DFT results

| formula | symmetry | system | observed | method | remark | result |
|---|---|---|---|---|---|---|
| GaK4Br5 | I4, no. 79 | - | - | WC | - | volume 34.4 Å³/atom |
| InIr2Ta | Fm-3m, no. 225 | - | - | MACE-MPA-0 (machine-learned potential) | - | elastic stiffness c11 55.16 GPa; elastic stiffness c12 232.7 GPa; elastic stiffness c44 77.77 GPa |
| Zn2RhSc2La | I4mm, no. 107 | - | - | WC | - | DOS near E_F (about ±0.4 eV) 0.847 states/eV per atom |
| B2PAs | Pmc21, no. 26 | (001) in-plane biaxial strain of -1.2% | - | PET-OMat-S (machine-learned potential) | - | strain energy 4.708 meV per atom; average in-plane stress (tensile positive) -5.028 GPa |
| zinc-blende BeO | - | - | - | PBEsol on HSE06 bands + spin-orbit coupling | - | isotropic average of the electron mobility at T = 300 K 858.3 cm²/(V s); directionally averaged electron mobility in the plane of the applied strain at T = 300 K 858.3 cm²/(V s); out-of-plane electron mobility at 300 K under in-plane strain 858.3 cm²/(V s) |
| Cu3Sc3SiGe2 | P-62m, no. 189 | - | - | PET-OMat-S (machine-learned potential) | - | volume 16.1 Å³/atom |
| TaBiSr2O6 | C2/m, no. 12 | - | - | PBEsol | - | electron band mass 0.48 m0 |
| KF2 | R-3m, no. 166 | - | - | r2SCAN+D3(BJ)-ATM | - | min. optical phonon freq. at Γ (imag. as negative) 60.92 cm-1; average high-frequency dielectric constant 2.492; isotropically averaged refractive index n(λ → ∞) 1.579 |
| Pd7Ca | Fm-3m, no. 225 | - | - | r2SCAN | - | DOS near E_F (about ±0.2 eV) 1.283 states/eV per atom |
| PdNi2Na2Se4 | C2/m, no. 12 | - | - | r2SCAN | - | volume 21.4 Å³/atom |
| PdV2BaO8 | P-3, no. 147 | +2% biaxial strain parallel to (11-20), zero out-of-plane strain | - | vdW-DF2 | - | calculated E_g^dir 1.588 eV |
| α-quartz SiO2 | - | [1-100]–[0001] shear strain: +4.5% | - | LDA | - | strain energy 4.269 meV per atom; shear stress 2.494 GPa |
| MgBe2F6 | P-31m | - | - | r2SCAN+rVV10 | doubtful | hole conductivity effective mass (directional harmonic mean) 6.826 m0 |
| 1T-HfSe2 | P-3m1 | - | - | r2SCAN+rVV10 | - | volume 25.2 Å³/atom |
| Sr2HfSnO6 | C2/m | on the lattice of Sr2TiSnO6 | - | r2SCAN+D3(BJ)-ATM | - | calculated band-gap energy 5.66 eV |
| ZnHg2BeTe4 | R3m, no. 160 | +2.4% biaxial strain parallel to (10-10), zero out-of-plane strain | - | PBEsol | - | min. optical phonon freq. at Γ (imag. as negative) 21.54 cm-1 |
| LuIr2B2N | I4/mmm | - | - | r2SCAN | - | volume 12.1 Å³/atom |
| C49 ZrSi2 | - | - | - | PBEsol | - | λ_e-ph 0.198; electronic mean free path ℓ at 300 K 16.58 nm |
| Nb2WMo | F-43m | - | - | PBEsol | - | bulk modulus K 245 GPa |
| LaThN2I | P21/m | - | - | HISS+SOC | - | shear sound speed (polycrystalline) 1.740 km s⁻¹; elastic Debye temperature θ_D 196.1 K |
| Co6VMnSi4 | C2/m, no. 12 | - | - | PBEsol+SOC | - | DOS near E_F (about ±0.4 eV) 0.770 states/eV per atom; maximum spin magnetic moment on a single atom 3.061 μ_B; maximum magnitude of the site-projected orbital moment 0.029 μ_B |
| perovskite MgGeO3 | Pnma, no. 62 | - | MgGeO3 (ilmenite, R-3): density 4.97 g/cm³ | r2SCAN | - | crystal density 5.252 g/cm^3; nearest-neighbor distance averaged over all atoms 1.919 Å; a-axis lattice constant 5.130 Å; lattice parameter b 7.228 Å; unit cell dimension c 4.943 Å; ⟨d_NN⟩ (Ge site, 6-fold coordination) 1.898 Å |
| VRhSb | F-43m | at 7.5 GPa | - | r2SCAN+SOC | - | total magnetic moment per atom 0.33 Bohr magnetons per atom |
| CaF2 | Fm-3m | +2.25% shear strain between [110] and [001] | unstrained CaF2 (Fm-3m): band gap 12.0 eV (approximate value) | DD-r2SCANH | - | calculated band-gap energy 12.77 eV |
| K3BrCl2F6 | C2/m, no. 12 | - | - | PBEsol | - | E_form -1.77 eV/atom |
| Cu4AgTa | F-43m, no. 216 | - | - | PBEsol | - | min. optical phonon freq. at Γ (imag. as negative) 103.3 cm-1 |
| GaVF6 | R-3, no. 148 | (0001) in-plane biaxial strain of +1.5% | - | PBEsol | - | min. optical phonon freq. at Γ (imag. as negative) 108.3 cm-1 |
| Sn2SrCa2O7 | I4/mmm, no. 139 | - | - | Hartree-Fock | - | calculated band-gap energy 12.79 eV |
| ordered Ba0.75Sr0.25O2 | Imm2, no. 44 | - | - | HSE06 | - | electron band mass 0.90 m0 |
| ordered CdS0.75Se0.25 | Amm2, no. 38 | - | - | LDA | - | calculated band-gap energy 0.55 eV |
| NiB | Cmcm | - | - | PBEsol+DMFT | - | largest persistent d-electron local moment in the paramagnet 0.040 μ_B; largest unscreened (instantaneous) d-shell local moment 1.054 μ_B; m*/m_band 1.165 |
| Ir2Mo5Ti | P-4m2, no. 115 | - | - | MACE-MPA-0 (machine-learned potential) | - | bulk modulus K 237 GPa |